Simulation summary

When the reaction [C4H9S]* + Mo(MeCp)(CO)2(NO) → [C4H9S]Mo(MeCp)(CO)(NO)* + CO (Mo(MeCp)(CO)2(NO) = dicarbonyl(methylcyclopentadienyl)(nitrosyl)molybdenum) at a full inhibitor layer of butanethiol (bound by BuSH → C4H9S* + ½ H2; 5.6 per nm²) on pristine TiN(100) (lateral cell area 1.78 nm², under 10 Pa of gas) is calculated with transition-state theory on r²SCAN+rVV10 (remark: not checked against measurements; from a constrained structure, not a true saddle; the reference layer relaxed to a lower form; with estimated vibrations), the Arrhenius activation energy of the reaction from the adsorbed state (250 °C) is 4.13 eV, the log10 of the prefactor of the reaction from the adsorbed state in s⁻¹ (250 °C) is 10.5 and the log10 of the rate constant of the reaction from the adsorbed state in s⁻¹ (250 °C) is -29.3.
We ran transition-state theory on rev-vdW-DF2//r²SCAN+rVV10 on the reaction RuO(μ-O)2* + H2 → RuH(OH)(μ-O)2* on Si(100)-(2×1), with one H on each dimer atom, carrying the product of RuO4 → RuO3* + O* (with further changes of bonds, opening one of the surface's Si-Si bonds, with one of its O inserted into a bond of the surface) (lateral cell area 1.18 nm², under 10 Pa of gas) (remark: not checked against measurements; its electronic state is in doubt; the precursor's own reaction is doubtful; the reference surface relaxed to a lower form; the surface rearranged as it relaxed) and found that its Arrhenius activation energy of the reaction from the adsorbed state (250 °C) is 0.21 eV and its log10 of the forward rate per site in s⁻¹, ignoring the reverse reaction (250 °C) is 2.0.
When the reaction [C2H6N]* + MoCl5 → Cl* + [C2H6N]MoCl4 at a full inhibitor layer of (dimethylamino)trimethylsilane (bound by SiMe3(NMe2) + F* → C2H6N* + SiC3H9F; 2.5 per nm²) on a-HfO2 surface covered with fluorine at 6.7 atoms/nm² (lateral cell area 1.19 nm², under 10 Pa of gas) is calculated with transition-state theory on rev-vdW-DF2//r²SCAN+rVV10 (remark: not checked against measurements; an unconfirmed saddle; one patch of a glass that a learned potential made; the slab has a lower form; with estimated vibrations), the Arrhenius activation energy of the reaction from the adsorbed state (400 °C) is 0.87 eV, the log10 of the rate constant of the reaction from the adsorbed state in s⁻¹ (400 °C) is 4.6 and the log10 of the reaction probability per collision (400 °C) is -7.1.
We ran transition-state theory on rev-vdW-DF2//r²SCAN+rVV10 on the reaction [C8H17O3P]H* + MoCl5 → [C8H17O3P]MoCl4* + HCl at a full inhibitor layer of octylphosphonic acid (bound by OctPO3H2 → OctPO3H2*; 4.5 per nm²), less one molecule per cell, on amorphous Al2O3 with 7.2 OH per nm² (1.11 nm² cell, gas at 10 Pa) (remark: not checked against measurements; from a constrained structure, not a true saddle; one patch of a glass that a learned potential made; the products lie above the transition state; the reference layer relaxed to a lower form; the slab has a lower form; with estimated vibrations) and found that its Arrhenius activation energy of the reaction from the adsorbed state (400 °C) is 0.28 eV, its log10 of the rate constant of the reaction from the adsorbed state in s⁻¹ (400 °C) is 8.2 and its log10 of the reaction probability per collision (400 °C) is -2.6.
When the reaction AlEt3 → AlEt2* + Et* (AlEt3 = triethylaluminium) at a full inhibitor layer of butanethiol (bound by BuSH → C4H9S* + ½ H2; 5.7 per nm²), less one molecule per cell, on clean ruthenium (0001) surface (lateral cell area 1.57 nm², under 10 Pa of gas) is calculated with transition-state theory on r²SCAN+rVV10 (remark: not checked against measurements; from a constrained structure, not a true saddle; the top may be a constrained point on the way into the layer; with estimated vibrations), the Arrhenius activation energy of the reaction from the adsorbed state (250 °C) is 0.47 eV, the log10 of the prefactor of the reaction from the adsorbed state in s⁻¹ (250 °C) is 11.1, the log10 of the rate constant of the reaction from the adsorbed state in s⁻¹ (250 °C) is 6.5, the log10 of the reverse rate constant in s⁻¹ (250 °C) is 6.6 and the log10 of the forward rate per site in s⁻¹, ignoring the reverse reaction (250 °C) is -2.3.
We ran transition-state theory on optB88-vdW//r²SCAN+rVV10 on the reaction C4H11O2Si* + H2 → C4H12O2Si + H* at a full inhibitor layer of butyltrihydroxysilane (bound by Si(nBu)(OH)3 + H* → SiC4H11O2* + H2O; 2.8 per nm²) on amorphous SiO2 surface with an OH density of 4.1 nm⁻² (lateral cell area 1.45 nm², under 10 Pa of gas) (remark: r2SCAN+rVV10 missed its lab check on layers' densities and losses; one patch of a glass that a learned potential made; the slab has a lower form) and found that its Arrhenius activation energy of the reaction from the adsorbed state (250 °C) is 2.64 eV, its log10 of the rate constant of the reaction from the adsorbed state in s⁻¹ (250 °C) is -15.2, its log10 of the reverse rate constant in s⁻¹ (250 °C) is -3.8, its Arrhenius activation energy of desorption of the gaseous product (250 °C) is 1.53 eV, its log10 of the rate constant of desorption of the gaseous product in s⁻¹ (250 °C) is 4.7 and its log10 of the reaction probability per collision (250 °C) is -27.4.
When the reaction C5H14NSi* + H2 → SiMe3(NMe2) + H* at a full inhibitor layer of (dimethylamino)trimethylsilane (bound by SiMe3(NMe2) → SiC5H14N* + ½ H2; 2.0 per nm²) on clean tungsten (110) surface (lateral cell area 1.48 nm², under 10 Pa of gas) is calculated with transition-state theory on optB88-vdW//r²SCAN+rVV10 (remark: r2SCAN+rVV10 missed its lab check on layers' densities and losses; the saddle may be that of another motion), the Arrhenius activation energy of the reaction from the adsorbed state (250 °C) is 0.27 eV, the log10 of the rate constant of the reaction from the adsorbed state in s⁻¹ (250 °C) is 7.5, the log10 of the reverse rate constant in s⁻¹ (250 °C) is 6.7 and the log10 of the reaction probability per collision (250 °C) is -4.3.
We ran transition-state theory on HSE06-D3(BJ)//r²SCAN+rVV10 on the reaction Mo(NMe2)3* + H2 → MoH(NMe2)2* + HNMe2 on β-Si3N4(0001) with 6.0 OH and 6.0 NH per nm², carrying the product of O-H* + Mo(NMe2)4 → O-Mo(NMe2)3* + HNMe2 (lateral cell area 1.50 nm², under 10 Pa of gas) (remark: not checked against measurements; a bond of the adsorbed molecule is much longer than in the gas; the precursor's own reaction is doubtful; the slab has a lower form) and found that its Arrhenius activation energy of the reaction from the adsorbed state (250 °C) is 0.89 eV and its log10 of the rate constant of the reaction from the adsorbed state in s⁻¹ (250 °C) is 4.9.
When the reaction C4H9S* + H2O → Et2S + OH* at a full inhibitor layer of diethyl sulfide (bound by Et2S → C4H9S* + ½ H2; 2.7 per nm²) on clean copper (111) surface (lateral cell area 1.48 nm², under 10 Pa of gas) is calculated with transition-state theory on optB88-vdW//r²SCAN+rVV10 (remark: r2SCAN+rVV10 missed its lab check on layers' densities and losses), the Arrhenius activation energy of the reaction from the adsorbed state (250 °C) is 0.55 eV, the log10 of the rate constant of the reaction from the adsorbed state in s⁻¹ (250 °C) is 6.4, the log10 of the reverse rate constant in s⁻¹ (250 °C) is 3.1, the Arrhenius activation energy of desorption of the gaseous product (250 °C) is 0.91 eV, the log10 of the rate constant of desorption of the gaseous product in s⁻¹ (250 °C) is 8.8 and the log10 of the reaction probability per collision (250 °C) is -5.8.
We ran transition-state theory on rev-vdW-DF2//r²SCAN+rVV10 on the reaction Ru(EtCp)2 → C14H17Ru* + H* (by C-H scission; Ru(EtCp)2 = bis(ethylcyclopentadienyl)ruthenium) on disordered RuO2 layer on Ru(0001), with 3.8 OH per nm² (a model of ruthenium's native oxide) (1.57 nm² cell, gas at 10 Pa) (remark: this method missed its lab check on sticking probabilities; an approximate top, which may be no true saddle; its electronic state is in doubt; one patch of a glass that a learned potential made) and found that its Arrhenius activation energy of the reaction from the adsorbed state (250 °C) is 0.71 eV, its log10 of the rate constant of the reaction from the adsorbed state in s⁻¹ (250 °C) is 5.9, its log10 of the reverse rate constant in s⁻¹ (250 °C) is 1.8 and its log10 of the forward rate per site in s⁻¹, ignoring the reverse reaction (250 °C) is 1.4.
We ran transition-state theory on r²SCAN+rVV10 on the reaction Hf(NMe2)4 → C8H23HfN4* + H* (by C-H scission; Hf(NMe2)4 = tetrakis(dimethylamido)hafnium) at a full inhibitor layer of (dimethylamino)trimethylsilane (bound by SiMe3(NMe2) → SiC5H14N* + ½ H2; 1.9 per nm²), less one molecule per cell, on bare Ir(111) (1.59 nm² cell, gas at 10 Pa) (remark: not checked against measurements; with estimated vibrations) and found that its Arrhenius activation energy of the reaction from the adsorbed state (250 °C) is 0.79 eV, its log10 of the prefactor of the reaction from the adsorbed state in s⁻¹ (250 °C) is 13.1, its log10 of the rate constant of the reaction from the adsorbed state in s⁻¹ (250 °C) is 5.5, its log10 of the reverse rate constant in s⁻¹ (250 °C) is 7.0 and its log10 of the reaction probability per collision (250 °C) is 0.0.
When the reaction Mo(MeCp)(CO)2(NO) → O* + C8H7MoNO2* (Mo(MeCp)(CO)2(NO) = dicarbonyl(methylcyclopentadienyl)(nitrosyl)molybdenum) at a full inhibitor layer of aniline (bound by aniline → C6H6N* + ½ H2; 2.6 per nm²), less one molecule per cell, on clean molybdenum (110) surface (lateral cell area 1.54 nm², under 10 Pa of gas) is calculated with transition-state theory on optB88-vdW//r²SCAN+rVV10 (remark: not checked against measurements; with estimated vibrations), the Arrhenius activation energy of the reaction from the adsorbed state (250 °C) is 0.06 eV, the log10 of the rate constant of the reaction from the adsorbed state in s⁻¹ (250 °C) is 12.5, the log10 of the reverse rate constant in s⁻¹ (250 °C) is -18.9 and the log10 of the reaction probability per collision (250 °C) is 0.0.
We ran transition-state theory on optB88-vdW//r²SCAN+rVV10 on the reaction O-H* + Ru(EtCp)2 → O-Ru(EtCp)* + EtCpH (Ru(EtCp)2 = bis(ethylcyclopentadienyl)ruthenium) at a full inhibitor layer of (dimethylamino)trimethylsilane (bound by SiMe3(NMe2) + H* → SiC3H9* + C2H7N; 3.3 per nm²), less one molecule per cell, on Si-OH/Ge-H-terminated Si0.5Ge0.5(100), every dimer having OH on its Si and H on its Ge, on alternate sides of the row (lateral cell area 1.22 nm², under 10 Pa of gas) (remark: not checked against measurements; one random arrangement of the alloy; with estimated vibrations) and found that its Arrhenius activation energy of the reaction from the adsorbed state (250 °C) is 2.14 eV, its log10 of the rate constant of the reaction from the adsorbed state in s⁻¹ (250 °C) is -8.3, its log10 of the reverse rate constant in s⁻¹ (250 °C) is 12.7 and its log10 of the reaction probability per collision (250 °C) is -15.8.
When the reaction MoCl5 → MoCl4* + Cl* at a full inhibitor layer of butylphosphonic acid (bound by BuPO3H2 → PC4H10O3* + ½ H2; 5.4 per nm²) on clean cobalt (0001) surface (lateral cell area 1.47 nm², under 10 Pa of gas) is calculated with transition-state theory on rev-vdW-DF2//r²SCAN+rVV10 (remark: not checked against measurements; a surface atom is drawn up, over an unknown barrier; an upper limit; from a constrained structure, not a true saddle; the adsorbed precursor is ionized, so this holds only at about one per cell; the true top may be higher; with estimated vibrations), the Arrhenius activation energy of the reaction from the adsorbed state (400 °C) is 4.58 eV and the log10 of the rate constant of the reaction from the adsorbed state in s⁻¹ (400 °C) is -22.2.
We ran transition-state theory on optB88-vdW//r²SCAN+rVV10 on the reaction aniline → C6H6N* + H* (by C-H scission) on bare CoSi2(111), ending in a Si-Co-Si trilayer (1.10 nm² cell, gas at 10 Pa) (remark: r2SCAN+rVV10 missed its lab check on sticking probabilities) and found that its Arrhenius activation energy of the reaction from the adsorbed state (250 °C) is 0.91 eV, its log10 of the rate constant of the reaction from the adsorbed state in s⁻¹ (250 °C) is 3.3, its log10 of the reverse rate constant in s⁻¹ (250 °C) is 7.1 and its log10 of the reaction probability per collision (250 °C) is -5.4.
We ran transition-state theory on ωB97M-V//r²SCAN+rVV10 on the reaction O-H* + TiCl4 → O-TiCl3* + HCl at a full inhibitor layer of acetylacetone (enol) (bound by Hacac + OH* → C5H7O2* + H2O; 2.0 per nm²), less one molecule per cell, on amorphous TiO2 surface with an OH density of 4.1 nm⁻² (lateral cell area 1.46 nm², under 10 Pa of gas) (remark: not checked against measurements; one patch of a glass that a learned potential made; with estimated vibrations) and found that its Arrhenius activation energy of the reaction from the adsorbed state (250 °C) is 0.68 eV, its log10 of the rate constant of the reaction from the adsorbed state in s⁻¹ (250 °C) is 6.5, its log10 of the reverse rate constant in s⁻¹ (250 °C) is 7.7 and its log10 of the reaction probability per collision (250 °C) is -1.1.